First-principles data

With r²SCAN, we obtain for chlorine impurity at the CSL Σ5 (210)[001] symmetric tilt boundary in fcc copper (solute replacing Cu at 1.1 Å from the GB plane, coverage of 1 atom per 0.86 nm²) (remark: this method missed its lab check) an energy of the segregated solute minus that of the solute on a substitutional site in bulk Cu of -1.20 eV.
Calculations on Mo(CO)6 adsorbed on a full inhibitor layer of HCOOH (bound by HCOOH → CHO2* + ½ H2; 7.2 per nm²) on bare Mo(110) (1.54 nm² cell, gas at 10 Pa) with transition-state theory on r2SCAN+rVV10 (remark: not checked against measurements; with estimated vibrations) yield a log10 of the equilibrium site occupancy (fraction of sites) by the intact molecule at 250 °C, neglecting reactions of -9.6.
Calculations on the gas-phase reaction Si(CH3)3(OCH3) + cyclo[NHSiH2NHSiH2] → Si(CH3)3(NHSiH2NHSiH2OCH3) (second reactant: a molecular model of a silazane ring of two Si; surface modeled: silicon nitride) with PBE0-D3(BJ)//ωB97X-D3(BJ) (remark: not checked against measurements; a structure keeps a stray imaginary mode) yield an activation enthalpy ΔH‡ at 298 K for the singlet pathway from isolated reactants of 40.3 kJ/mol.
Calculations on dissociation of adsorbed SiN(CH3)2 into adsorbed N(CH3)2 and an adsorbed Si atom on Si-terminated CoSi2(111) with r2SCAN+rVV10//rev-vdW-DF2 (remark: the same calculation in rev-vdW-DF2 missed its lab check; the saddle has no imaginary mode on a rigid slab) yield an Ea from the adsorbed reactant of 0.68 eV.
With RPBE//rev-vdW-DF2, we obtain for scission of chemisorbed Ru(OH) into adsorbed Ru and adsorbed OH on Al-terminated RuAl(100) (remark: this method puts whole depositions too far uphill) a reaction energy relative to isolated adsorbed species, without coadsorbate interactions of -0.36 eV.
With RPBE on rescaled rev-vdW-DF2 geometries, we obtain for O in place of one Si atom 5.1 Å below the Si-terminated C49-TiSi2(021) surface (axes a < c < b, O relaxes off the site) (remark: the same calculation in rev-vdW-DF2 missed its lab check on pure metals; the real surface would probably be partly covered by its own adatoms) a substitution energy ΔE_sub (O reservoir: H2O gas minus H2, Si reservoir: solid Si) of 2.37 eV.
Calculations on self-diffusion along the symmetrical Σ9 (221)[1-10] tilt boundary in face-centered cubic iridium with GGA-PBEsol (remark: the same calculation in r2SCAN missed its lab check) yield an activation energy for diffusion along [1-10] (including any defect formation energy) of 3.02 eV, an activation energy for diffusion along [11-4] (including any defect formation energy) of 3.08 eV and an activation energy in the easiest direction minus the bulk value of -1.69 eV.
Calculations on one Cl2 molecule in amorphous SiO2 of low density (at one cell's bottleneck, in a ring of 10 Si and 10 O atoms, centred 2.78 Å from the nearest atom of the undisturbed glass, closest contact Cl to O 2.86 Å) with r2SCAN on r2SCAN+rVV10 geometries (remark: not checked against measurements; the glass is a bond-switching model) yield a permeation activation energy EP (maximum along the most favorable pathway through the glass, measured from the free gas) of 0.26 eV and an activation energy for diffusion, from the most stable site to the top of the easiest path through the glass of 0.48 eV.